dimerized Si(100)-(2×1), θ(H) = 1 ML, one H on every dimer atom, reaction Si-H* + AlCl3 → Si-AlCl2* + HCl (ligand exchange on a hydrogen-ended surface), 1.18 nm² cell by transition-state theory on ωB97M-V//r2SCAN+rVV10 (remark: not checked against measurements; the products lie above the transition state) → log10(rate/s⁻¹) per free site from the gas at 1 Torr, 100 °C -11.2, log10(rate/s⁻¹) per free site from the gas at 1 Torr, 200 °C -8.4, log10(rate/s⁻¹) per free site from the gas at 1 Torr, 300 °C -6.6, log10(rate/s⁻¹) per free site from the gas at 1 Torr, 400 °C -5.2, log10 of the rate constant in s⁻¹ from the adsorbed state at 100 °C -9.6, log10 of the rate constant in s⁻¹ from the adsorbed state at 200 °C -4.8